Calculations on Na2Mg3Pb2 (Ibam) (pair: Mg Na) with a learned potential, in random cells that it relaxed and DFT didn't yield an ordering energy by a learned potential, in cells that it relaxed and DFT didn't of 54 meV per atom.
Calculations on V33Cr3B16As6 (I4) (pair: Cr V) with a learned potential, in random cells that it relaxed and DFT didn't yield an ordering energy by a learned potential, in cells that it relaxed and DFT didn't of 12 meV per atom.
Calculations on Ti4MoNi3 (Im-3m) (pair: Mo Ni) with a learned potential, in random cells that it relaxed and DFT didn't yield an ordering energy by a learned potential, in cells that it relaxed and DFT didn't of 8 meV per atom.